aqueous oxidation of the Si-H bond of Si(SiH3)3-H (a cluster model of silicon) by H2O2 with HF, 3 further explicit waters, etchant at 1 mol/L, its parts already together, one-step oxidation by ωB97M-V/SMD//B3LYP-D4 (remark: this method missed its lab check; probably too high, as this functional overestimates saddles with a long O-O bond) => ΔG(separated reactants → TS) at 25 °C with Si–O/H–O forming, Si–H/O–O breaking and 4 H transferring 163.5 kJ/mol
aqueous Ge–H oxidation of germanium, modeled as a GeH(GeH3)2-H cluster, with H2O2 as the oxidant, 4 further explicit waters, etchant at 1 mol/L, one-step oxidation by ωB97M-V/SMD//B3LYP-D4 (remark: this method missed its lab check; probably too high, as this functional overestimates saddles with a long O-O bond) => ΔG(separated reactants → TS) at 25 °C with Ge–O/H–O forming, Ge–H/O–O breaking and 3 H transferring 157.9 kJ/mol